Computed values

At the r2SCAN meta-GGA level, SrPd5Sb2 (space group Immm) shows an avg. Bader charge (Sr) of 1.44 e, an avg. Bader charge (Pd) of -0.39 e and an avg. Bader charge (Sb) of 0.26 e.
At the r2SCAN meta-GGA level, YMgGa6 (space group P4/mmm) shows a reflectance at 450 nm of 79 %, a reflectance at 550 nm of 79 %, a reflectance at 633 nm of 80 % and a reflectance at 650 nm of 80 %.
At the r2SCAN+rVV10 level, SrBiAuSe3 (space group P21/m) shows a L* of 66, a color coordinate a* of 0.00, a b* of -5 and a CIELAB chroma C* of 5.
At the r2SCAN+U level, ZnCr2(SeO3)4 (space group Pc) shows a saturation magnetization of 0.27 T.
According to r2SCAN meta-GGA, Ir3CuZn4 (space group I4/mmm) has a N(EF) including spin-orbit coupling of 0.36 per eV per atom and a SOC-corrected cohesive energy of 3.81 eV atom⁻¹.
According to r2SCAN shifted to the HSE06 gap, NpAmO5 (space group C2/c) has a theoretical E_onset − Eg of 0.26 eV, a photon energy hν at the 10 per micron onset of direct absorption of 2.71 eV, a coefficient of direct absorption for 589 nm light of 1.6 per μm and an ideal solar cell efficiency for a 0.5 μm thick absorber with direct absorption only of 16.6 %.
At the r2SCAN meta-GGA level, TiSiTe3 (space group R-3) shows an average on-site plus induced spin moment μs per Ti of 0.87 Bohr magnetons.
At the r2SCAN meta-GGA level, Y3Mg3PtCuGa (space group P-6) shows a density of states at the Fermi energy of 0.82 per eV per atom.
At the r2SCAN meta-GGA level, Ni4CuAl2 (space group P21/m) shows a volume per atom of 11.3 Å³ per atom.
According to r2SCAN meta-GGA, Sc2MnAl3 (space group P63/mmc) has a scandium electric field gradient (Vzz) of 0.73 ×10²¹ V/m², a Sc-site field-gradient asymmetry parameter of 0.00, a size of the Sc NMR quadrupolar coupling CQ of 3.89 MHz, a Sc NQR frequency ν_NQR (highest line) of 0.833 MHz, a manganese electric field gradient (Vzz) of 0.80 ×10²¹ V/m² and a Mn-site field-gradient asymmetry parameter of 0.00.
At the r2SCAN meta-GGA level, Y4PdPt3 (space group Pmm2) shows an ωp of 4.49 eV, a √⟨v_F²⟩ of 5.15 ×10⁵ m/s, a product of electrical resistivity ρ and carrier mean free path λ of 13.5 ×10⁻¹⁶ Ω m², a lowest Drude plasma frequency of 3.14 eV, a maximum Drude plasma frequency of 5.32 eV and a resistivity–mean free path product along the best axis of 9.85 ×10⁻¹⁶ Ω m².
According to r2SCAN meta-GGA, RuPtP (space group Pnma) has a ruthenium electric field gradient (Vzz) of -3.01 ×10²¹ V/m², a Ru-site field-gradient asymmetry parameter of 0.40, a size of the Ru NMR quadrupolar coupling CQ of 33.4 MHz, a Ru NQR frequency ν_NQR (highest line) of 9.74 MHz, a phosphorus electric field gradient (Vzz) of 3.93 ×10²¹ V/m² and a P-site field-gradient asymmetry parameter of 0.90.
According to r2SCAN+rVV10, C13H15Cl2NO3Ru (space group P-1) has a number of 2p electrons per nitrogen atom in filled states of 4.0, a VBM-referenced center of mass of the occupied N 2p partial DOS of -6.44 eV, a number of 1s electrons per hydrogen atom in filled states of 0.6, a VBM-referenced center of mass of the occupied H 1s partial DOS of -6.54 eV, a number of 4d electrons per ruthenium atom in filled states of 6.7 and a VBM-referenced center of mass of the occupied Ru 4d partial DOS of -1.46 eV.
At the r2SCAN+rVV10 level, BaHfSe3 (space group C2/c) shows a theoretical direct gap Eg^dir of 0.19 eV and a theoretical E_gap with SO coupling of 0.05 eV.
According to r2SCAN+U, Mg2V4O9 (space group C2/c) has an average QTAIM atomic volume of Mg of 4.5 Å3, an average QTAIM atomic volume of V of 7.4 Å3 and an average QTAIM atomic volume of O of 12.3 Å3.
At the HSE06 hybrid DFT level, Cs2PaSe3 (space group C2/m) shows a theoretical direct gap Eg^dir of 2.61 eV.
According to r2SCAN meta-GGA, Mn3RhAs4 (space group P2/m) has a volume per atom of 17.3 Å³ per atom.
According to r2SCAN meta-GGA, YGa2Al (space group Pnma) has a number of 4d electrons per yttrium atom in filled states of 2.1, an Y 4d-band center vs. EF (occupied states) of -2.48 eV, a number of 4s electrons per gallium atom in filled states of 1.0, a Ga 4s-band center vs. EF (occupied states) of -7.38 eV, a number of 4p electrons per gallium atom in filled states of 2.3 and a Ga 4p-band center vs. EF (occupied states) of -3.45 eV.
At the r2SCAN+SOC level, Ag2Al2SnS6 (space group C2/m) shows a VB spin splitting of 0.00 meV, a spin-splitting parameter α of the valence band of 0.00 eV Å, a spin splitting of the conduction band of 0.00 meV and a conduction band spin splitting parameter αc of 0.00 eV Å.
According to r2SCAN meta-GGA, Heusler Co2VSn has a D_calc of 8.95 g cm⁻³.
At the r2SCAN shifted to the HSE06 gap level, AgZrF6 (space group P-1) shows a n(0) of 1.58, an ε_inf of 2.50, an index of refraction at 589 nm of 1.62, a birefringence in the long-wavelength limit of 0.122, a birefringence Δn at 589 nm of 0.152 and an Abbe number of 17.
At the r2SCAN+rVV10 level, AgTa4Te8 (space group R-3m) shows an ωp of 2.68 eV, a √⟨v_F²⟩ of 3.51 ×10⁵ m/s, a product of electrical resistivity ρ and carrier mean free path λ of 26.0 ×10⁻¹⁶ Ω m², a lowest Drude plasma frequency of 1.37 eV, a maximum Drude plasma frequency of 3.13 eV and a resistivity–mean free path product along the best axis of 19.8 ×10⁻¹⁶ Ω m².
According to r2SCAN meta-GGA, Ni4Pd5Ag (space group P4/mmm) has a L* of 85, a color coordinate a* of 1, a b* of 4 and a CIELAB chroma C* of 4.
At the r2SCAN meta-GGA level, Ca2NiRuGe2 (space group P-4m2) shows an unscreened Drude ħω_p of 3.33 eV, a minimum unscreened ħω_p over polarizations of 3.18 eV, an energy of the lowest plasmon mode of 14.33 eV, a plasmonic FOM (−Re ε/Im ε) at 633 nm of 0.13, a solar absorptance at zero transmittance of 49 % and a T_lum (film thickness 10 nm) of 36 %.
At the r2SCAN meta-GGA level, Rh3InSnS2 (space group R-3m) shows a resistivity × MFP, worst axis of 103 ×10⁻¹⁶ Ω m².
According to r2SCAN meta-GGA, Sb-121 Moessbauer spectrometry of CuSbSe (space group Pnma) has a Sb Mössbauer shift δ (w.r.t. InSb) of -1.91 mm/s, a signed quadrupole coupling constant (QCC) of Sb of 9.39 mm/s, an antimony electric field gradient (Vzz) of 21.4 ×10²¹ V/m² and a Sb-site field-gradient asymmetry parameter of 1.
According to r2SCAN+rVV10, C5H6N10O (space group P-1) has a dE_g/dP of -61.8 meV/GPa, a theoretical slope of Eg versus the natural logarithm of volume of 1.22 eV, a theoretical aV (lowest direct gap) of 1.20 eV and a bulk modulus of 19.7 GPa.
According to r2SCAN meta-GGA, CaYRu2Si2 (space group P4mm) has a L* of 74, a color coordinate a* of 0.00, a b* of 11 and a CIELAB chroma C* of 11.
According to r2SCAN+U+rVV10, Fr2NiO2 (space group I4/mmm) has an avg. Bader charge (Fr) of 0.83 e, an avg. Bader charge (Ni) of 0.74 e and an avg. Bader charge (O) of -1.20 e.
According to r2SCAN meta-GGA, Y2Pd4CuSb3 (space group P-4m2) has an avg. Bader charge (Y) of 1.78 e, an avg. Bader charge (Pd) of -0.77 e, an avg. Bader charge (Cu) of 0.00 e and an avg. Bader charge (Sb) of -0.17 e.
According to r2SCAN meta-GGA, Ca2Ni3PtAs4 (space group P-4m2) has a calcium electric field gradient (Vzz) of -0.12 ×10²¹ V/m², a Ca-site field-gradient asymmetry parameter of 0.78, a size of the Ca NMR quadrupolar coupling CQ of 0.121 MHz and a Ca NQR frequency ν_NQR (highest line) of 0.024 MHz.
At the r2SCAN meta-GGA level, Sc4Ni3Ir (space group Pmmm) shows a B0 of 130 GPa.